When the (001) Ta2RuSi2 surface (space group #12) (7.9 Å film) is calculated with DFT (LDA), the density of states N(E) averaged over approximately EF ± 0.2 eV is 0.859 states/eV per atom.
When the (110) In3Se2S2 surface (space group #12) (11.1 Å film) is calculated with PBEsol+D3(BJ), the density of states N(E) averaged over approximately EF ± 0.2 eV is 0.248 states/eV per atom.